Calculations on Ac2 Sn1 Zn1 [Fm-3m, No. 225] (-0.5% biaxial strain in the (001) plane) with r2SCAN meta-GGA (remark: without LO-TO splitting) yield an ω_max(Γ) of 112 1/cm.

With GFN1-xTB (tight binding), we obtain for Co3 Pt1 Si8 [Cmmm, No. 65] (remark: without LO-TO splitting) an ω_max(Γ) of 416 1/cm.

With SevenNet-l3i5 (machine-learned potential), we obtain for Ge1 Pd1 Pt3 Si3 [Pm, No. 6] (remark: without LO-TO splitting) an ω_max(Γ) of 362 1/cm.

With SevenNet-0 (machine-learned potential), we obtain for Co7 Cu1 Nb4 [P2/m, No. 10] (remark: without LO-TO splitting) an ω_max(Γ) of 312 1/cm.